compound	case	functional	remark	result
C vacancy near the interface of SiO2 on the (0001) and (000-1) faces of 4H-SiC	SiO2 on C-face 4H-SiC(000-1), interface 2, 5.8 Å deep in the 4H-SiC, site with 4 Si neighbours	HSE06	one site in one model	total spin magnetization in charge state +2 0.00 μB; minimum silicon–silicon separation across the vacancy in the +2 charge state 3.24 Å
near-interface Si dangling bond with three O back-bonds at SiO2/Si(111)	4.8 Å into the a-SiO2 from interface 2	HSE06	one site in one model	total spin magnetization in charge state 0 1 μB; nearest-neighbor distance of the Si atom, to O, charge state 0 1.61 Å; IAO-based partial atomic charge on Si at total charge 0 1.40 e; Hirshfeld spin moment of the Si atom carrying the most spin, charge state 0 0.69 μB
an O vacancy with added 2 H near the interface of amorphous SiO2 on amorphous InGaZnO4	1.3 Å into the amorphous InGaZnO4 from interface 1	HSE06	one site in one model; the passivant doesn't stay bonded at the defect	total spin magnetization in charge state +4 0.00 μB
Al on Ga's site with added F near the interface of amorphous Al2O3 on amorphous InGaZnO4	0.4 Å into the amorphous InGaZnO4 from interface 1	HSE06	one site in one model	total spin magnetization in charge state +2 1 μB; Hirshfeld spin moment of the O atom carrying the most spin, charge state +2 0.53 μB